Computed values

Within r2SCAN, Sc on Ru's site in Ru2Al3 (space group I4/mmm) (remark: not checked against measurements) is found to have a solution energy (against bulk Sc and bulk Ru) of 1.41 eV.
Within r2SCAN+rVV10, the reaction O-H* + SnBr4 → O-SnBr3* + HBr (first ligand exchange) on hydroxylated m-HfO₂(1̄11) with 2.3 terminal and 2.3 bridging OH per nm² (1.31 nm² cell) (remark: not checked against measurements) is found to have an adsorption energy before reaction (negative if bound) of -1.73 eV, a reaction energy (from the separated reactants to the separated products) of -0.51 eV, a reaction energy (from the separated reactants to the separated products, at the best site found) of -0.61 eV, a reaction energy (from the separated reactants to the adsorbed products, before desorption) of -1.14 eV and a desorption energy of the gaseous product of 0.63 eV.
Within rev-vdW-DF2//r2SCAN+rVV10, a neutral Cd atom on In's site in H-covered InP(001)-2×2 (one H on each dimer, 1.39 nm² cell) (remark: r2SCAN+rVV10 missed its lab check) is found to have a segregation energy from the tenth atomic layer to the second atomic layer (negative if favourable) of -0.31 eV, a segregation energy from the tenth atomic layer to the fourth atomic layer (negative if favourable) of -0.28 eV, a segregation energy from the tenth atomic layer to the sixth atomic layer (negative if favourable) of -0.05 eV and a segregation energy from the tenth atomic layer to the eighth atomic layer (negative if favourable) of -0.04 eV.
An H atom (neighbours Ga at 1.57 Å (which has 4 O); nearest O at 2.50 and 2.64 Å) at interstitial H (charge -1; as H on metal; nearest metals Ga at 1.6 Å, Ga at 2.5 Å, Ga at 3.0 Å, Ga at 3.2 Å and Ga at 3.3 Å) in amorphous Ga2O3 was studied in LAK on r2SCAN geometries (remark: such values missed their lab check, which had only other elements; a learned potential made the glass; usually not the lowest form at this charge; includes a lasting rearrangement of the glass), where its quadrupole coupling C_Q of ²H equals 0.076 MHz and its field-gradient asymmetry η equals 0.02.
Within r2SCAN+rVV10//rev-vdW-DF2, CH₃C(CH)(O)O on Ir(100) (remark: the same calculation in rev-vdW-DF2 missed its lab check) is found to have a formation energy (against CH4(g), H2O(g) and H2(g)) of 2.98 eV.
Within HSE06 ΔSCF on r2SCAN geometries, an O atom (neighbours Ga at 1.87 Å (which has 4 O), Ga at 1.95 Å (4 O), Zn at 2.07 Å (4 O), Zn at 2.16 Å (4 O); 2.89 Å from the defect) at an O vacancy (charge +2; the missing O was bonded to 3 Zn; nearest metals Zn at 2.1 Å, Zn at 2.7 Å, Zn at 2.7 Å, Ga at 3.2 Å and Zn at 3.3 Å) in amorphous GaZnO_x (Ga/Zn = 1/2) (remark: not checked against measurements; a learned potential made the glass; includes a lasting rearrangement of the glass; without the cell's charged background, about 0.2 eV higher per unit of positive charge) is found to have a core-level O 1s binding-energy shift (relative to its element's mean in the defect-free film) of 0.72 eV.
Within harmonic transition-state theory on rev-vdW-DF2, the reaction Rh(EtCp)(chd)* → Rh(EtCp)* + chd* on Rh(211) precovered with 1.1 (EtCp) per nm² (1.78 nm² cell, chd: 1,3-cyclohexadiene) (remark: this method missed its lab check on clean surfaces' barriers; DFT didn't follow the whole path; may be too fast, as any rise to the separated fragments isn't counted) is found to have a log10 of the reaction probability per collision from the gas (300 °C, if the layer doesn't block it) of 0.0.
Ti(CH3)Cl3 adsorbed on Al-terminated γ-TiAl(110) precovered with 8.8 CH3 per nm² (1.37 nm² cell) was studied in rev-vdW-DF2 (remark: the surface itself rearranges; the layer has a lower arrangement that the search missed; the search may have missed a lower arrangement of the layer; may include a further rebuilding of the surface; the layer is metastable), where its longest Ti-Cl bond length within the adsorbate equals 2.45 Å.